Task: estimate the optB88-vdW result for LaCdIn5 (P4/mmm).
Answer: ΔHf -0.22 eV/atom

Q: What does r²SCAN give for S₇SeTaW₃ (#156) (remark: doubtful: it includes the strain energy of another functional's geometry)?
A: The ΔHf is -0.96 eV/atom.

Q: What does WC give for Sr2AgSn (P21/m)?
A: The ΔHf is -0.55 eV/atom.

Q: What does GGA-PBEsol give for InPtTi₆ (#200)?
A: The ΔHf is -0.41 eV/atom.

Q: What does SOGGA give for Al₂CoCuRu₂Ti₂ (#82)?
A: The ΔHf is -0.61 eV/atom.

Task: estimate the MACE-MPA-0 (machine-learned potential) result for AgCa₂GaTe₄ (#121).
Answer: ΔHf -0.82 eV/atom

Task: estimate the DFT-LDA result for PdCu5Sn2 (Pmm2) (remark: doubtful: it includes the strain energy of another functional's geometry).
Answer: ΔHf -0.11 eV/atom

Q: What does GGA-PBEsol give for As₆La₅Sc (#12)?
A: The ΔHf is -1.47 eV/atom.